r²SCAN gives C on an interstitial site at the Frank sessile partial dislocation of interstitial type in Si in Fd-3m (Burgers vector 1/3⟨111⟩, line along ⟨110⟩, fault plane (111), core structure: 5/7 ring, with every atom fourfold, one defect per 15.4 Å of line) a distance from C to its nearest atom (at the core, charge 0) of 1.87 Å, a Löwdin charge of C (at the core, charge 0) of -0.91 e, a distance of its best site from the core's centre (charge 0) of 1.6 Å and an excess Voronoi volume of its best site in the clean core (charge 0) of -4.4 %.